LAK on r²SCAN geometries predicts that an H atom (neighbours Ga at 1.65 Å (which has 4 O), In at 2.04 Å (5 O); nearest O at 2.53 and 2.54 Å) at an O vacancy holding one H (charge 0; as H on metal; the missing O was bonded to 1 In and 3 Ga; nearest metals Ga at 1.9 Å, Ga at 2.1 Å, In at 2.3 Å, Ga at 2.3 Å and In at 3.5 Å) in a-InGaO (In:Ga = 1:5) (remark: a learned potential made the glass; it may ionize in a larger cell; this form is never the stable one in HSE06) has a spin-up minus spin-down s-electron count in the atomic PAW sphere of 0.013 electrons. HSE06 on r²SCAN geometries predicts that a Zn atom (neighbours O at 1.83 and 2.09 Å; H at 1.63 Å; nearest metal In at 2.76 Å; 1.63 Å from the defect) at an O vacancy holding one H (charge 0; as H on metal; the missing O was bonded to 2 In and 1 Zn; nearest metals Zn at 1.7 Å, In at 2.3 Å, In at 2.4 Å, Ga at 3.2 Å and Ga at 3.7 Å) in amorphous InGaZnO4 of low density (4.75 g/cm³) (remark: a learned potential made the glass; this form is never the stable one in HSE06) has a spin-up minus spin-down s-electron count in the atomic PAW sphere of 0.001 electrons, an atomic p spin population (PAW sphere) of 0.022 electrons and a d contribution to the atomic spin moment inside the PAW sphere of 0.010 electrons.